[HSE] Sr2SnSbP in Cm: mean distance from Sb to its nearest neighbour = 2.888 Å, mean distance from P to its nearest neighbour = 2.599 Å
[EV93] Ca4N2BrI in R-3m, No. 166, oxygen on the bromine site, 1 in 4: theoretical gap between filled and empty levels = 0.000 eV
[GGA-PBEsol] Cr2GaC MAX phase in P63/mmc, Ca substituting for Cr, 1 in 16 (remark: doubtful): density of states within about 0.4 eV of the Fermi level = 0.817 states/eV per atom, spin polarisation near the Fermi level = 10.17 %, net spin moment of the cell = 3.785 μB, largest spin moment on one atom = 0.632 μB
[rev-vdW-DF2] Sn4ZrGeS12 in C2/m, No. 12: formation energy = -0.6 eV per atom
[r²SCAN] W7Cr6 in R-3m, No. 166: volume = 14 Å³ per atom
[HSE] Hf2Pd3Ag in P4mm, No. 99: theoretical band gap = 0.0 eV
[r²SCAN] magnesium nitride (Mg3N2) in R-3c, No. 167: formation energy = -0.9 eV per atom; vs experiment: Mg3N2 (cubic, Ia-3): formation enthalpy = -461 kJ/mol
[HSE] Ru2AlSi in P4/mmm, No. 123, iridium on the ruthenium site, 1 in 16: substitution energy = -0.7 eV
[MS1] Pb6Se5Te in Pmmm, No. 47, neutral tellurium on the selenium site (site 3 of 3), 24-atom cell, from the pure elements (remark: doubtful: it includes the strain energy of another functional's geometry): formation energy = 0.3 eV
[r²SCAN] CsCo2S2 in I4/mmm, No. 139: lattice constant a = 3.762 Å, lattice constant c = 14.72 Å, density = 5.019 g/cm³, mean distance to the nearest neighbour = 2.569 Å, shortest distance between two atoms = 2.331 Å
[r2SCAN+rVV10] Sc2Bi2Sb2Te9 in Cm, No. 8, atomically thin sheet, 2 layers: ionization energy = 5.1 eV
[r²SCAN] Sc6FeRu8Sn3 in P-31m, far pair (remark: doubtful): interaction energy of the pair (negative for attraction) = 0.075 eV
[HSE06+D3] TeSe2 in R-3m, No. 166, atomically thin sheet, 1 layer: cleavage energy = 0.2 J/m²
[revM06] InAl5As2Sb4 in P3m1, No. 156, silicon on the aluminum site (site 3 of 5), 1 in 20 (remark: doubtful: a missing or small moment may come from starting with too little spin, or none): theoretical gap between filled and empty levels = 0.000 eV, net spin moment of the cell = 0.000 μB, largest spin moment on one atom = 0.000 μB
[GGA-PBEsol] TiVCrMn in P4mm, No. 99, tungsten on the manganese site, 1 in 8: substitution energy = 1.1 eV
[r2SCAN+rVV10] CaPd2NiGa4 in R-3m, No. 166, platinum on the palladium site, 1 in 8: density of states within about 0.4 eV of the Fermi level = 0.370 states/eV per atom
[GGA-PBEsol] ruthenium(III) iodide (RuI3), platinum on the ruthenium site in a sheet, 1 in 8: lattice constant a = 6.812 Å, height between the outermost atoms = 3.021 Å, mean distance from the doped site to its 6 nearest neighbours = 2.676 Å, change in area per atom = 0.773 %
[GGA-PBEsol] YPd7Si2 in I4/mmm, No. 139: lowest optical phonon at the zone centre (negative if imaginary) = 70.41 cm⁻¹
[GGA-PBEsol] Pt7Cu5 in P4mm, No. 99: elastic constant C33 = 254.8 GPa, elastic constant C44 = 99.49 GPa, Poisson's ratio (Hill average) = 0.363
[r²SCAN] SrAgCuGe2 in I-4m2: formation energy = -0.3 eV per atom
[DFT-LDA] Ge11Si in C2, No. 5, indium on the silicon site, 1 in 4: theoretical gap between filled and empty levels = 0.000 eV
[r²SCAN] eta-Fe5Si3 (remark: doubtful): net spin moment of the cell = 37.63 μB
[HSE] Mg3Rh2NiIn3(10-10) surface in P-62m, No. 189, 6.5 Å film (remark: doubtful: it includes the strain energy of another functional's geometry): surface energy = 1.3 J/m²
[optB88-vdW] RhAuCu2 in P4/mmm, No. 123, neutral rhodium on the gold site, 32-atom cell, from the pure elements (remark: doubtful: it includes the strain energy of another functional's geometry): formation energy = 0.4 eV
[DFT-LDA] ordered PbSi1.5Ge2.5 in Imm2, No. 44 (remark: doubtful: it includes the strain energy of another functional's geometry): formation energy = 0.2 eV per atom
[HSE] Nb2MoO8 in P1: theoretical widest gap near the Fermi level = 3.189 eV, theoretical gap between filled and empty levels = 3.189 eV
[GGA-PBEsol] Hf2Ga2Al(100) surface in Fdd2, No. 43, 11.6 Å film: density of states within about 0.2 eV of the Fermi level = 0.606 states/eV per atom
[r²SCAN] Zr4Ru7Ge6 in Im-3m, No. 229, neutral zirconium vacancy, 34-atom cell: density of states within about 0.4 eV of the Fermi level = 0.627 states/eV per atom
[N12] Ti6IrBi in Pm-3, No. 200, copper on the iridium site, 1 in 4: density of states within about 0.4 eV of the Fermi level = 1.249 states/eV per atom
[HSE] PdZn5(110) surface in Amm2, No. 38, 5.8 Å film (remark: doubtful: it includes the strain energy of another functional's geometry): surface energy = 1.1 J/m²
[GGA-PBEsol] Pt2Cu3 in Pm, No. 6, neutral copper vacancy (site 5 of 6), 30-atom cell: density of states within about 0.4 eV of the Fermi level = 0.609 states/eV per atom
[r2SCAN+rVV10] KHO(010) surface in P2_1/c, No. 14, 9.8 Å film: ionization energy = 4.3 eV